Task: estimate the PBEsol result for a (10-10)-oriented surface of hcp Zn (P63/mmc, no. 194) (slab thickness = 11.5 Å).
Answer: D(E) averaged from about 0.4 eV below to about 0.4 eV above EF 0.252 states/eV per atom

Task: estimate the PBEsol result for a neutral Hf vacancy (VHf) (next to 3 C and 3 N) in trigonal CrHf2CN2 (P3m1, no. 156) (24-atom supercell).
Answer: D(E) averaged from about 0.4 eV below to about 0.4 eV above EF 0.365 states/eV per atom, spin polarization around the Fermi energy 27.81 %, total spin moment per cell 3.559 Bohr magnetons and highest spin moment of any atom 1.890 Bohr magnetons

Q: What does PBEsol give for a Cu-on-Ni substitution (CuNi) (next to 4 Pt and 6 Si) in monoclinic Pt4Ni4Ge3Si5 (Pm, no. 6) (1 in every 8 substituted)?
A: The D(E) averaged from about 0.4 eV below to about 0.4 eV above EF is 0.297 states/eV per atom.

Task: estimate the LDA result for trigonal Nb2WCN2 (P3m1, no. 156).
Answer: D(E) averaged from about 0.4 eV below to about 0.4 eV above EF 0.182 states/eV per atom

Q: What does PBE give for a neutral Ta vacancy (Vac_{Ta}) in C15 TaV2 (24-atom supercell) (remark: doubtful)?
A: The D(E) averaged from about 0.4 eV below to about 0.4 eV above EF is 1.241 states/eV per atom.

Q: What does PBEsol give for a neutral Si-on-Mn antisite in CaMnSi (P4/nmm) (24-atom cell)?
A: The D(E) averaged from about 0.4 eV below to about 0.4 eV above EF is 0.692 states/eV per atom, the spin polarization around the Fermi energy is -15.76 %, the total spin moment per cell is 14.03 Bohr magnetons and the highest spin moment of any atom is 2.351 Bohr magnetons.

Task: estimate the r²SCAN+rVV10 result for a Se-on-C substitution (SeC) in tetragonal Ti2HfCN2 (I4/mmm, no. 139) (1 in every 5 substituted).
Answer: D(E) averaged from about 0.4 eV below to about 0.4 eV above EF 0.353 states/eV per atom

Q: What does PBE give for a neutral N vacancy (site 5 of 7) in Hf5ZrTiN7 (Cm) (42-atom cell)?
A: The D(E) averaged from about 0.4 eV below to about 0.4 eV above EF is 0.345 states/eV per atom.